Task: estimate the r2SCAN+rVV10 result for the monoclinic Ge₂AsTe₄ (201̄) surface (C2/m, monoclinic) (outermost layer Te, subsurface Ge).
Answer: outward relaxation of surface Te atoms relative to the slab center 0.01 Å

Q: What does r2SCAN meta-GGA give for the rock-salt neptunium phosphide (111) surface (outermost layer half a plane of P, subsurface Np)?
A: The outward relaxation of surface P atoms relative to the slab center is -0.30 Å.

Task: estimate the r2SCAN+rVV10 result for the BaNiO3-type barium titanium selenide (213̄0) surface (outermost layer half a plane of Se, subsurface Se (out of BaSe), Ba (out of BaSe), half a plane of Se and 2 Ti).
Answer: outward relaxation of surface Se atoms relative to the slab center -0.01 Å

Task: estimate the r2SCAN+rVV10 result for the monoclinic ZnHg₂Te₃ (010) surface (Cc, monoclinic) (outermost layer Te, subsurface HgZnTe).
Answer: outward relaxation of surface Te atoms relative to the slab center 0.20 Å

Q: What does r2SCAN meta-GGA give for the rhombohedral IrCo₃Sc₂ (0001) surface (R3̄m, rhombohedral) (outermost layer half a plane of Ir, subsurface Sc)?
A: The outward relaxation of surface Ir atoms relative to the slab center is -0.14 Å.

Task: estimate the r2SCAN+U result for the schafarzikite-type MnSb₂O₄ (210) surface (outermost layer half a plane of Mn, subsurface SbO₂).
Answer: outward relaxation of surface Mn atoms relative to the slab center -0.62 Å

Task: estimate the r2SCAN meta-GGA result for the rhombohedral Li₂BH₆N (011̄2) surface (R3̄, rhombohedral) (outermost layer H (out of HN), subsurface half a plane of H, H, N (out of HN) and LiH₄).
Answer: outward relaxation of surface H atoms relative to the slab center -0.08 Å

Task: estimate the r2SCAN meta-GGA result for the layered perovskite Ta₂SrK₂O₇ (001) surface (outermost layer K, subsurface O).
Answer: outward relaxation of surface K atoms relative to the slab center -0.01 Å

Task: estimate the r2SCAN meta-GGA result for the (10-11) surface of Sc2AsS (R-3m) (ending in half a plane of S over Sc).
Answer: outward relaxation of surface S atoms relative to the slab center -0.09 Å

Task: estimate the r2SCAN meta-GGA result for the tetragonal Al₂AsP (001) surface (I4̄2d, tetragonal) (outermost layer half a plane of Al, subsurface AsP).
Answer: outward relaxation of surface Al atoms relative to the slab center -1.32 Å

Task: estimate the r2SCAN meta-GGA result for the orthorhombic PtCaSr (101) surface (Pnma, orthorhombic) (outermost layer SrPt, subsurface Sr).
Answer: outward relaxation of surface Pt atoms relative to the slab center -0.46 Å and outward relaxation of surface Sr atoms relative to the slab center 0.12 Å

Q: What does r2SCAN meta-GGA give for the (041) surface of Ru5Si3 (Pbam) (ending in Ru2Si over RuSi)?
A: The outward relaxation of surface Si atoms relative to the slab center is -0.07 Å.